First-principles data

Zn2(AsO4)(OH) (space group Pnnm) by r2SCAN shifted to the HSE06 gap => zero-frequency electronic refractive index 1.72, ε_inf 2.96, optical constant n at 589 nm 1.74, birefringence in the long-wavelength limit 0.022, birefringence (λ = 589 nm) 0.025, Abbe number (νd) 47 [experiment: refractive index 1.742 (adamite, at 589 nm, biaxial crystal), size of the birefringence 0.049 (adamite, at 589 nm)]
K2CdCl3F (space group Immm) by r2SCAN+rVV10 shifted to the HSE06 gap => zero-frequency electronic refractive index 1.62, ε_inf 2.63, optical constant n at 589 nm 1.64, birefringence in the long-wavelength limit 0.056, birefringence (λ = 589 nm) 0.061, Abbe number (νd) 45
Na3SmY2S6 (space group C2/m) by r2SCAN shifted to the HSE06 gap => zero-frequency electronic refractive index 2.21, ε_inf 4.88, optical constant n at 589 nm 2.32, birefringence in the long-wavelength limit 0.110, birefringence (λ = 589 nm) 0.136, Abbe number (νd) 15
barium manganese carbonate (space group R-3) by r2SCAN+U shifted to the HSE06 gap => zero-frequency electronic refractive index 1.69, ε_inf 2.87, optical constant n at 589 nm 1.71, birefringence in the long-wavelength limit 0.175, birefringence (λ = 589 nm) 0.187, Abbe number (νd) 51
FeRhF6 (space group P-31c) by r2SCAN+U shifted to the HSE06 gap => zero-frequency electronic refractive index 1.79, ε_inf 3.19, optical constant n at 589 nm 1.85, birefringence in the long-wavelength limit 0.044, birefringence (λ = 589 nm) 0.059, Abbe number (νd) 14
BiZnO2Cl (space group P2_1/m) by r2SCAN+rVV10 shifted to the HSE06 gap => zero-frequency electronic refractive index 2.04, ε_inf 4.18, optical constant n at 589 nm 2.10, birefringence in the long-wavelength limit 0.046, birefringence (λ = 589 nm) 0.052, Abbe number (νd) 27
CsMnP (space group P4/nmm) by r2SCAN+rVV10 shifted to the HSE06 gap => zero-frequency electronic refractive index 2.78, ε_inf 7.72, optical constant n at 589 nm 3.29, birefringence in the long-wavelength limit 0.234, birefringence (λ = 589 nm) 0.268, direct optical absorption onset E_onset at 1 μm⁻¹ 1.60 eV
Na6TiBr8 (space group R-3m) by r2SCAN+U+rVV10 shifted to the HSE06 gap => zero-frequency electronic refractive index 1.72, ε_inf 2.95, optical constant n at 589 nm 1.75, Abbe number (νd) 34, direct optical absorption onset E_onset at 1 μm⁻¹ 5.26 eV, theoretical absorption edge offset above Eg 2.39 eV
MgMn6(PO4)6 (space group P1) by r2SCAN+U shifted to the HSE06 gap => zero-frequency electronic refractive index 1.82, ε_inf 3.32, optical constant n at 589 nm 1.76, birefringence in the long-wavelength limit 0.105, birefringence (λ = 589 nm) 0.818, direct optical absorption onset E_onset at 1 μm⁻¹ 1.92 eV
C8H20Cl4CuN2O4 (space group P21/c) by r2SCAN+rVV10 shifted to the HSE06 gap => zero-frequency electronic refractive index 1.65, ε_inf 2.74, optical constant n at 589 nm 1.70, birefringence in the long-wavelength limit 0.045, birefringence (λ = 589 nm) 0.069, Abbe number (νd) 16
RbAg2PS4 (space group I-42m) by r2SCAN shifted to the HSE06 gap => zero-frequency electronic refractive index 2.29, ε_inf 5.22, optical constant n at 589 nm 2.40, birefringence in the long-wavelength limit 0.124, birefringence (λ = 589 nm) 0.136, direct optical absorption onset E_onset at 1 μm⁻¹ 3.42 eV
C28H10F10 (space group P-1) by r2SCAN+rVV10 shifted to the HSE06 gap => zero-frequency electronic refractive index 1.86, ε_inf 3.46, optical constant n at 589 nm 1.98, birefringence in the long-wavelength limit 0.794, birefringence (λ = 589 nm) 1.009, direct optical absorption onset E_onset at 1 μm⁻¹ 3.23 eV
K2CeDySe4 (space group P2/m) by r2SCAN+rVV10 shifted to the HSE06 gap => zero-frequency electronic refractive index 2.10, ε_inf 4.40, optical constant n at 589 nm 2.17, birefringence in the long-wavelength limit 0.106, birefringence (λ = 589 nm) 0.126, Abbe number (νd) 21
silver hexafluorotantalate (space group C2/m) by r2SCAN shifted to the HSE06 gap => zero-frequency electronic refractive index 1.53, ε_inf 2.35, optical constant n at 589 nm 1.55, birefringence in the long-wavelength limit 0.018, birefringence (λ = 589 nm) 0.019, Abbe number (νd) 53
RbPbYCl6 (space group P-31c) by r2SCAN+rVV10 shifted to the HSE06 gap => zero-frequency electronic refractive index 1.74, ε_inf 3.03, optical constant n at 589 nm 1.78, birefringence in the long-wavelength limit 0.046, birefringence (λ = 589 nm) 0.052, Abbe number (νd) 29
RbNa2SbO4 (space group I-42m) by r2SCAN shifted to the HSE06 gap => zero-frequency electronic refractive index 1.66, ε_inf 2.75, optical constant n at 589 nm 1.69, birefringence in the long-wavelength limit 0.008, birefringence (λ = 589 nm) 0.010, Abbe number (νd) 31